[r2SCAN] BaSrMgS₂I₂ (Cmmm): volume per atom = 30.9 Å3/atom
[RPA@r2SCAN] NaRhSe₂ (R-3m): formation energy per atom = -0.82 eV atom⁻¹
[LDA] Ca₂AlBiO₆ (Fm-3m) (remark: doubtful: it includes the strain energy of another functional's geometry): formation energy per atom = -2.49 eV atom⁻¹
[PET-OMAD-S (machine-learned potential)] SnSi₄C (Imm2), (001) biaxial strain, ε = -2.4%: strain energy E_s = 9.672 meV/atom, average of the two in-plane principal stresses (tension taken as positive) = -3.654 GPa
[DD-r2SCANH] TeSe3O8 (Pm), +2% uniaxial strain along [010], other dimensions held: onset energy of strong light absorption (abs. coeff. 10/μm) = 5.960 eV, reflectance R at λ = 589 nm = 10.98 %, index of refraction at 589 nm = 1.991, k at 589 nm = 0.000, index of refraction at 193 nm = 3.074, k at 193 nm = 0.646
[r2SCAN] ScTlSe₂O₈ (P-3m1): volume per atom = 17.2 Å3/atom
[PBEsol] Sn₃PbO₈ (Pm): volume per atom = 12.0 Å3/atom
[r2SCAN+D3(BJ)] β-acetonitrile (C₂H₃N), at a pressure of 2 GPa: hole effective mass m_h* harmonically averaged over directions = 1.478 mₑ
[r2SCAN] Ti₂Si₂MoC₅ (P3m1): volume per atom = 12.0 Å3/atom
[r2SCAN-L] ZrTi₂Se₆ (C2/m): DOS within ~0.2 eV of E_F = 0.148 states/eV per atom
[HSE06+D3(BJ)] ordered Bi₂S₀.₅Se₀.₅Te₂ (Cm): conduction-band effective mass = 0.16 mₑ
[MEAM (force field)] MoPt (Pmma), ε_biax = +3% in the (001) plane, all other strains zero: strain energy E_s = 46.33 meV/atom, average of the two in-plane principal stresses (tension taken as positive) = 15.34 GPa
[MS-B86bl] C₁₀H₉ClN₂O (P-1) (remark: doubtful: it includes the strain energy of another functional's geometry): formation energy per atom = -0.08 eV atom⁻¹
[r2SCAN] CuInHf₂O₆ (R3): calculated minimum vertical band gap = 1.560 eV
[r2SCAN+rVV10] YCoGa₅ (P4/mmm): volume per atom = 16.7 Å3/atom
[HSE06] Si₇C (Pm), at a pressure of 10 GPa: DOS within ~0.2 eV of E_F = 0.032 states/eV per atom